Formula; Symmetry; System; Theory; Remark; Result
alpha-Mg2C3; -; gallium on the magnesium site (Ga_Mg), substituted fraction x = 1/12; DFT-r2SCAN; -; "theoretical widest gap near the Fermi level 1.598 eV; theoretical gap between filled and empty levels 0.000 eV"
B4PAsSb2; Pmm2; -; DFT-r2SCAN; -; "theoretical widest gap near the Fermi level 0.364 eV; theoretical gap between filled and empty levels 0.364 eV"
TlP5; Pmc21; -; DFT-r2SCAN; -; "theoretical widest gap near the Fermi level 1.437 eV; theoretical gap between filled and empty levels 1.437 eV"
InAlS3; -; free-standing 2D crystal; DFT-PBEsol; -; "theoretical widest gap near the Fermi level 2.243 eV; theoretical gap between filled and empty levels 2.243 eV"
Ba2ZnUO6; Fm-3m; neutral antisite zinc on the barium sublattice (Zn_Ba), 30-atom supercell; DFT-r2SCAN; -; "theoretical widest gap near the Fermi level 1.762 eV; theoretical gap between filled and empty levels 1.762 eV"
Rb2NaAsF6; Fm-3m; neutral arsenic vacancy defect (Vac_As), 40-atom supercell; DFT-HSE06; -; "theoretical widest gap near the Fermi level 2.805 eV; theoretical gap between filled and empty levels 1.811 eV; net spin moment of the cell 1 μB; largest spin moment on one atom 0.289 μB"
In2Ga3PAs4; Cm; neutral indium vacancy defect (Vac_In), 30-atom supercell; r2SCAN+D3(BJ)-ATM; -; "theoretical widest gap near the Fermi level 0.600 eV; theoretical gap between filled and empty levels 0.000 eV"
NiCdF6; R-3; neutral nickel self-interstitial (Ni_i), 32-atom supercell; EV93; -; "theoretical widest gap near the Fermi level 0.454 eV; theoretical gap between filled and empty levels 0.000 eV"
Sr2ScTaO6; C2/m; molybdenum on the tantalum site (Mo_Ta), substituted fraction x = 1/4; DFT-PBEsol; -; "theoretical widest gap near the Fermi level 2.266 eV; theoretical gap between filled and empty levels 0.000 eV"
BaTiN2; P4/nmm; neutral titanium vacancy defect (Vac_Ti), 32-atom supercell; DD-RSH-CAM; doubtful: the moment doesn't fit the electron count, so bands are partly filled on this k-mesh; "theoretical widest gap near the Fermi level 1.633 eV; theoretical gap between filled and empty levels 0.000 eV; net spin moment of the cell 2.5 μB; largest spin moment on one atom 0.868 μB"
CsRbSn2O3; R-3m; -; DFT-HSE06; -; "theoretical widest gap near the Fermi level 1.800 eV; theoretical gap between filled and empty levels 1.800 eV"
Bi2O2Se; I4/mmm; tellurium on the selenium site (Te_Se), Te doping level: 7.69%; DFT-PBEsol; -; "theoretical widest gap near the Fermi level 0.372 eV; theoretical gap between filled and empty levels 0.372 eV"